α-quartz SiO₂(0001) with a silanol number of 9.7 OH/nm² (all geminal), etch step (*O)SiF3 + COF2(g) → *OCOF + SiF4(g) (COF2 breaking the last Si-O back bond; once the site has reacted with 1 HF), in-plane cell area of 1.44 nm²
functional: r2SCAN+rVV10
Si-F distance at the transition state (a bond that the reaction forms): 2.07 Å
O-C distance at the transition state (a bond that the reaction forms): 1.74 Å
scissile F–C bond length in the transition structure: 1.45 Å
scissile Si–O bond length in the transition structure: 1.82 Å
lower bound for the imaginary wavenumber at the transition state: 260 1/cm